Calculated properties

[r2SCAN meta-GGA] Ga4SrO7 (C2/c, #15), titanium-on-gallium substitution (Ti_Ga) (site 1 of 2), substituted fraction x = 1/8: substitution energy = -2.13 eV
[DFT (PBEsol)] YBa3Sb3 (C2/c, #15), strontium-on-barium substitution (Sr_Ba) (4-fold site), substituted fraction x = 1/12: substitution energy = 0.09 eV
[DFT-LDA] Ta2SrBa3O9 (P-3m1, #164), sulfur-on-oxygen substitution (S_O) (6-fold site), substituted fraction x = 1/27 (remark: doubtful: it includes the strain energy of another functional's geometry): substitution energy = 3.11 eV
[DFT (PBEsol)] sodium tin bromide (NaSnBr3), chlorine-on-bromine substitution (Cl_Br) (next to 3 Na and 3 Sn) in a sheet, substituted fraction x = 1/12: substitution energy = -0.20 eV
[MACE-MPA-0 (machine-learned potential)] Cr4GeC2P (P-6m2), Se substituting for P, 1 in 4: substitution energy = 0.82 eV
[vdW-DF-C09] PbMgKCs (Pm, #6), antimony-on-lead substitution (Sb_Pb), substituted fraction x = 1/12 (remark: doubtful: it includes the strain energy of another functional's geometry): substitution energy = -0.89 eV
[PET-MAD-S 1.6+D3(BJ) (machine-learned potential)] wurtz-kesterite ZnLi2GeSe4, magnesium-on-lithium substitution (Mg_Li) (site 1 of 2), substituted fraction x = 1/8: substitution energy = 0.11 eV
[DFT-LDA] Ta3Sn (Pm-3n), Y substituting for Ta, 1 in 24 (remark: doubtful: it includes the strain energy of another functional's geometry): substitution energy = 0.90 eV